With MACE-MPA-0+D3(BJ) (machine-learned potential), we obtain for monoclinic Y₂GeSiO₇ (space group Cm, No. 8) a lowest ω_opt(Γ) (< 0 if imaginary) of 95.62 cm^-1.
With PBE, we obtain for tetragonal GeSi₃ (space group P4̄m2, No. 115) ((001) in-plane biaxial strain of -1.5%) a lowest ω_opt(Γ) (< 0 if imaginary) of 121.4 cm^-1.
Calculations on rhombohedral NaTaSe₃ (space group R3c, No. 161) with PBEsol yield a lowest ω_opt(Γ) (< 0 if imaginary) of 30.08 cm^-1.
With MACE-MPA-0 (machine-learned potential), we obtain for tetragonal TiCo₂Al (space group P4/mmm, No. 123) a lowest ω_opt(Γ) (< 0 if imaginary) of 181.9 cm^-1.
Calculations on Heusler VFe₂Al (uniaxial [001] strain of -3%) with r²SCAN yield a lowest ω_opt(Γ) (< 0 if imaginary) of 253.7 cm^-1.
Calculations on trigonal Ga₂AlBAs₄ (space group P3m1, No. 156) (uniaxial [11̄00] strain of -3%) with PBEsol yield a lowest ω_opt(Γ) (< 0 if imaginary) of 47.67 cm^-1.
Calculations on hexagonal Sc₃NTe₃ (space group P6̄2m, No. 189) with PET-OMat-S (machine-learned potential) yield a lowest ω_opt(Γ) (< 0 if imaginary) of 61.11 cm^-1.
With PBE, we obtain for trigonal Ge₃Si (space group P3̄m1, No. 164) a lowest ω_opt(Γ) (< 0 if imaginary) of 54.44 cm^-1.